Co2AgAl [P3m1, no. 156], uniaxially strained by +2% along [1-100] by rMS-RPBEl → density of states N(E) averaged over approximately E_F ± 0.2 eV 0.570 states/eV per atom, avg. Fermi velocity v_F 3.493 10⁵ m/s, DOS spin polarization near E_F -41.33 %, maximum spin magnetic moment on a single atom 1.952 μB
Al2BP2As [I-4m2] by TASK → hole effective mass (harmonic mean over directions) 0.308 m₀
CsYIn2I4Br2 [P1, no. 1] by GGA-PBEsol → bulk modulus B_0 11 GPa
Ag2In2SSe3 [C2, no. 5] by HISS → bulk modulus B_0 53 GPa
K3NaCu2As2 [Pm, no. 6] by optB88-vdW → hole effective mass (harmonic mean over directions) 1.498 m₀, ΔH_mix relative to Na2CuAs (Cmcm) and K2CuAs (Cmcm) 14.66 meV atom⁻¹
Zr3Ti2Zn [P4/mmm, no. 123] by r²SCAN → lowest optical phonon frequency at Γ (imaginary shown as negative) 84.01 cm-1
Ni3Sn [I4/mmm, no. 139], -3% (110) biaxial strain by GGA-PBEsol (remark: without LO-TO splitting) → ω_max(Γ) 274 cm-1
Ta3NbRh4 [I4/mmm, no. 139] by MS1 → formation energy -0.52 eV per atom
Ti6Al2N [P-3m1, no. 164] by vdW-DF2 → formation energy -0.63 eV per atom
NOCl (Tilden's reagent) [P2_1/c, no. 14] by DFT-LDA → calculated VBM–CBM gap 1.56 eV
3R-silver gallate by ωB97X → calculated VBM–CBM gap 7.03 eV; vs observed: band gap 2.4 eV (α)
BeAlB [F-43m, no. 216] by SevenNet-l3i5 (machine-learned potential) → cell volume per atom 10.2 Å³ per atom
Ge3Si5 [R3m] by mTASK → calculated VBM–CBM gap 1.19 eV
chalcopyrite silver thioaluminate by r²SCAN → lowest optical phonon frequency at Γ (imaginary shown as negative) 36.30 cm-1
Nb2Cu [I4/mcm, no. 140] by GGA-PBEsol → out-of-plane (c-axis) ρλ product 13.88 10⁻¹⁶ Ω m²
K2Lu4TaNbO12 [Cm, no. 8] by HSE → highest Γ-point phonon frequency of the simulation cell 827.0 cm-1, ΔH_mix relative to KLu2NbO6 (C2/m) and KLu2TaO6 (C2/m) 0.016 meV atom⁻¹
MgCd2ZnSO3 [Pm, no. 6], uniaxially strained by +0.8% along [010] by r²SCAN → lowest optical phonon frequency at Γ (imaginary shown as negative) 64.20 cm-1
SrIn2O4 [Cmcm] by HSE → calculated VBM–CBM gap 2.96 eV; vs observed: SrIn2O4 (tunnel structure, Pnma): band gap 3.6 eV
Sn5Si3 [Cm, no. 8] by GGA-PBEsol → highest Γ-point phonon frequency of the simulation cell 341.9 cm-1
SnTe (stannous telluride) [P6_3mc, no. 186] by DFT-LDA → density of states N(E) averaged over approximately E_F ± 0.2 eV 0.089 states/eV per atom
K2AgLiTeSe [I2_12_12_1, no. 24] by DFT-LDA → calculated smallest direct gap 1.280 eV
CuGeP2 [I-42d] by DFT-LDA → density of states N(E) averaged over approximately E_F ± 0.2 eV 0.472 states/eV per atom
Ba3SrHf2Se4S4 [P1, no. 1] by MACE-MPA-0 (machine-learned potential) → formation energy -1.79 eV per atom
In3Al2P3As2 [R3m, no. 160] by DFT-LDA → calculated smallest direct gap 0.602 eV